r2SCAN+rVV10 predicts that C6H13Cl2CoN5O4 in P-1 has a mean Bader charge (Co) of 1.39 e, a mean Bader charge (C) of 0.34 e, a mean Bader charge (O) of -1.25 e, a mean Bader charge (N) of -0.63 e, a mean Bader charge (H) of 0.47 e and a mean Bader charge (Cl) of -0.73 e. DFT-r2SCAN predicts that CaLa₁₂Y₃ in P4/mmm has an energy of formation of -0.01 eV/atom. DFT-r2SCAN gives Sr2CoN2 in I4/mmm a field gradient Vzz (Sr) of 6.79 ×10²¹ V/m², a field gradient's asymmetry (Sr) of 0.06, a quadrupole coupling size (Sr) of 50.1 MHz, a highest NQR line (Sr) of 8.34 MHz, a field gradient Vzz (Co) of -25.9 ×10²¹ V/m² and a field gradient's asymmetry (Co) of 0.04. r2SCAN+U+rVV10 predicts that Ti3SBr4Cl3 in P3 has a site moments (Ti) of 0.82 μB. DFT-r2SCAN gives LaAlMoO6 in P312 a bulk over shear modulus of 2.74, a longitudinal sound speed of 6.56 km/s, a transverse sound speed of 3.25 km/s, a mean sound speed of 3.65 km/s, a Debye temperature of 465 K and a minimum lattice thermal conductivity of 1.3 W/(m K). DFT-r2SCAN gives TaCoRuZn in F-43m a volume of 13.6 Å³/atom. r2SCAN+rVV10 gives Ag₅Br₄F₂ in C2/m a permittivity at 633 nm (ε1) of 3.0 and a permittivity at 633 nm (ε2) of 0.47. DFT-r2SCAN predicts that Zr₃Ru₄Ga in P4/mmm has an energy of formation of -0.66 eV/atom. r2SCAN+rVV10 gives Ca₂PtSb in P2₁/m an interband ε2 (0.5 eV) of 15, an interband ε2 (0.75 eV) of 7.7, an interband ε2 (1 eV) of 8.5, an interband ε2 (1.25 eV) of 9.4, an interband ε2 (1.5 eV) of 11 and an interband ε2 (2 eV) of 18. DFT-r2SCAN gives TbHoN₂ in R-3m an energy of formation of -1.99 eV/atom. DFT-r2SCAN gives Ba₂AgZn₃In₄ in P-4m2 a width of hyperbolic range of 0.00 eV and a mean interband ε2 from 800 to 2500 nm of 28. DFT-r2SCAN predicts that Ti₄V₉Al₁₁ in Cmmm has a states at the Fermi level of 0.55 per eV per atom. r2SCAN+rVV10 gives indium(III) telluride in C2/m a resistivity times mean free path along worst axis of 309 ×10⁻¹⁶ Ω m². DFT-r2SCAN gives Hf₄MnSb₂ in I4/mcm an electrons per atom (filled shells, Sb 5p) of 3.7 and a band centre from the Fermi level (filled shells, Sb 5p) of -3.05 eV. DFT-HSE06 predicts that YCuSe₂ in P3m1 has a calculated least direct gap of 2.49 eV and a calculated band gap with spin-orbit coupling of 1.94 eV. r2SCAN+rVV10 predicts that CuP₁₀ in P-1 has a bulk modulus of 29 GPa. DFT-r2SCAN gives Ba₂AuSn₂ in C2/m a mean interband ε2 from 800 to 2500 nm of 15. DFT-r2SCAN gives the 119Sn Mössbauer spectrum of CaZn3Sn4O12 in Im-3 an isomer shift against CaSnO3 or SnO2 (Sn) of 0.04 mm/s, a quadrupole splitting (Sn) of 0.08 mm/s, a field gradient Vzz (Sn) of -0.92 ×10²¹ V/m² and a field gradient's asymmetry (Sn) of 0.00. DFT-r2SCAN predicts that PdZr₂S₄ in Fd-3m has a nearest neighbours (Pd–S) of 2.38 Å and a nearest neighbours (Zr–S) of 2.58 Å. DFT-r2SCAN gives SrAuAl₄Ge₂ in R-3m a states at Fermi level with spin-orbit coupling of 0.17 per eV per atom. DFT-r2SCAN predicts that Ca₂LaNbO₆ in Pc has a gap slope with pressure of 7.3 meV/GPa, a calculated gap slope with log volume of -1.01 eV, a calculated least direct gap slope with log volume of -0.80 eV and a hydrostatic bulk modulus of 138 GPa. DFT-r2SCAN predicts that HoAlO3 in Pnma has a field gradient Vzz (Al) of 0.42 ×10²¹ V/m², a field gradient's asymmetry (Al) of 0.46, a quadrupole coupling size (Al) of 1.47 MHz and a highest NQR line (Al) of 0.425 MHz. DFT-r2SCAN predicts that CaLaCuSi₃ in Fmmm has a colour CIELAB (L*) of 73, a colour CIELAB (a*) of -1, a colour CIELAB (b*) of 4 and a colour CIELAB (C*) of 4. r2SCAN+rVV10 gives C₁₈H₁₄CuN₈O₈S₂ in P-1 a mean electron mass of 26.00 m_e. r2SCAN+rVV10 gives LiAuI₂ in R-3m a calculated least direct gap of 2.78 eV and a calculated band gap with spin-orbit coupling of 2.15 eV. DFT-r2SCAN gives Ta₂Rh₃Pd₃ in Pmmm a states at Fermi level with spin-orbit coupling of 0.48 per eV per atom. DFT-r2SCAN gives MgPt₂Zn₃Si₂ in P3m1 a reflectance (450 nm) of 54 %, a reflectance (550 nm) of 48 %, a reflectance (633 nm) of 46 % and a reflectance (650 nm) of 46 %. DFT-r2SCAN predicts that CaNi₄Ge₆ in I-42m has an elastic constant (C11) of 179 GPa, an elastic constant (C12) of 79.2 GPa, an elastic constant (C13) of 74.5 GPa, an elastic constant (C33) of 201 GPa, an elastic constant (C44) of 49.9 GPa and an elastic constant (C66) of 25.6 GPa. DFT-r2SCAN predicts that YTi2Co9 in R-3m has a site moments (Y) of -0.22 μB and a site moments (Ti) of -0.90 μB. DFT-r2SCAN gives Ag2Au2Zn5 in C2/m an electrons per atom (filled shells, Ag 4d) of 9.9, a band centre from the Fermi level (filled shells, Ag 4d) of -5.03 eV, an electrons per atom (filled shells, Au 5d) of 9.8, a band centre from the Fermi level (filled shells, Au 5d) of -4.93 eV, an electrons per atom (filled shells, Zn 3d) of 10 and a band centre from the Fermi level (filled shells, Zn 3d) of -7.79 eV. DFT-r2SCAN gives LiCm(CN2)2 in P21/m an energy above hull of 6 meV/atom, a cohesive energy of 5.77 eV/atom, a density of 5.78 g/cm³, a net moment of 0.00 μB per formula unit and a formation energy with spin-orbit coupling of -0.789 eV/atom. r2SCAN+rVV10 shifted to the HSE06 gap gives C₁₈H₁₄Cl₂OTi in P-1 an onset of direct absorption at 1 per μm of 3.26 eV, a calculated onset above band gap of 0.03 eV, an onset of direct absorption at 10 per μm of 3.48 eV, a direct absorption at 589 nm of 0.00 per μm and an efficiency of an ideal solar cell 0.5 μm thick by direct absorption of 2.2 %.